Calculated properties

Q: What does PBE give for ordered GeS0.5Se0.5 (R-3m, no. 166)?
A: The lowest optical phonon at the zone centre (negative if imaginary) is -112.4 cm⁻¹.

Task: estimate the PBE result for a free-standing 2D crystal of O1 Sn1 (+4.8% uniaxial strain along the shortest lattice vector, other dimensions fixed).
Answer: theoretical smallest direct gap 2.727 eV

Q: What does PBEsol give for Cl5 Cs3 Mg1 (I4/mcm, no. 140)?
A: The lowest optical phonon at the zone centre (negative if imaginary) is 29.86 cm⁻¹.

Task: estimate the PET-OMat-S (machine-learned potential) result for Al1 Cs2 Ga1 S4 (C2, no. 5) ((001) biaxial strain, ε = -2.4%).
Answer: energy relative to the unstrained cell 3.079 meV/atom and mean in-plane stress, positive in tension -0.667 GPa